crystal  space group  case  functional  remark  defect formation enthalpy ΔHf [eV]
tetragonal Al2Cu2Pd2ZrHf  P-4m2  neutral vacancy on the hafnium sublattice, 32-atom supercell, elemental reference states  PET-MAD-S 1.6 (machine-learned potential)  -  1.42
cubic Zn2AgLa  Fm-3m  neutral vacancy on the lanthanum sublattice, 32-atom supercell, elemental reference states  AM05  doubtful: it includes the strain energy of another functional's geometry  1.36
tetragonal Al4Ru5Mn  P4/mmm  neutral manganese on the aluminum site (site 2 of 2), 40-atom supercell, elemental reference states  DFT-PBEsol  -  1.00
tetragonal AlMo14W  P4/mmm  neutral vacancy on the molybdenum sublattice (site 2 of 5), 32-atom supercell, elemental reference states  DFT-r2SCAN  -  3.56